Simulation summary

orthorhombic Mg3Ga in Pmmn, point defect v(Mg)^× (site 1 of 2), supercell of 32 atoms / HSE03 / electronic density of states near the Fermi level (within about 0.4 eV): 0.315 states/eV per atom
monoclinic LaRh2CoB in P2/m, point defect Fe(Co), 1 of 6 replaced / optPBE-vdW (remark: doubtful: it includes the strain energy of another functional's geometry) / substitutional energy: 0.38 eV
ZrSe2I2, point defect P(Se) (site 1 of 2) in a sheet, 1 of 12 replaced / HSE06 / calculated largest Eg near the Fermi energy: 1.088 eV / calculated energy gap between occupied and unoccupied states: 1.088 eV / cell spin magnetic moment: 1 μB / maximum atom-resolved spin moment: 0.197 μB
hexagonal BaPdIn in P-62m / SevenNet-0 (machine-learned potential) / lowest zone-centre optic mode frequency (negative when imaginary): 25.18 cm^-1
orthorhombic Sr2Zn4Ga3Ge in C222, point defect Ga(Zn)^× (site 3 of 3), 30-atom cell, chemical potentials of the pure elements / HSE06 (remark: doubtful: it includes the strain energy of another functional's geometry) / ΔEf: -0.22 eV
Ti3FeRh2 in P4/mmm, (110) surface, 6.2 Å film / r2SCAN+rVV10 / surface energy per unit area: 2.53 J m-2
trigonal MgCd3Zn2Se6 in P3m1, point defect v(Se)^× (site 3 of 6), supercell of 48 atoms / HSE06 / calculated largest Eg near the Fermi energy: 1.733 eV / calculated energy gap between occupied and unoccupied states: 1.733 eV
hexagonal W4SiSe7 in P-6m2, small pair separation / r2SCAN (remark: doubtful: it includes the strain energy of another functional's geometry) / pairwise interaction energy ΔE_int (positive = repulsive): -0.810 eV
In3GaSb3As in Pm / HSE06 / V/N: 33.5 Å³ per atom
monoclinic CoNi3Al4 in C2/m, point defect Cu(Co), 1 of 4 replaced / PBEsol / substitutional energy: 0.66 eV
tetragonal PdNi7 in P4/mmm / PET-OMat-S (machine-learned potential) / formation enthalpy: 0.03 eV atom⁻¹
D0c Pt3Al, point defect Fe(Al), 1 of 8 replaced / N12 (remark: doubtful: it includes the strain energy of another functional's geometry) / substitutional energy: 2.52 eV
TiMoSeTe3 in C2/m, sheet, 1 layer / r2SCAN / electronic density of states near the Fermi level (within about 0.2 eV): 0.547 states/eV per atom
WV3Se8, two-dimensional structure / PBEsol / lattice parameter along the a axis: 3.266 Å / b-axis lattice constant: 11.35 Å / out-of-plane distance between the outermost atoms: 3.293 Å
(10-10) hexagonal Ca2Pd6Ge3 surface in P-62m, 6.3 Å thick film / HSE06 / WF: 3.39 eV
SrRuOsO6 in P312, S substituting for O, 16.7% S / PBEsol / cell spin magnetic moment: 0.000 μB / maximum atom-resolved spin moment: 0.560 μB